According to PET-OMat-S (machine-learned potential), a (010)-oriented surface of SrSnS₂ in P2₁/c (slab thickness = 11.7 Å) has a surface energy σ of 0.21 J/m².
According to GGA-PBEsol, a neutral Sb vacancy in BaPtSb in P-6m2 (24-atom cell) has an average displacement of first-nearest-neighbor atoms away from the defect site of 0.161 angstrom and a largest displacement of a host atom of 0.161 angstrom.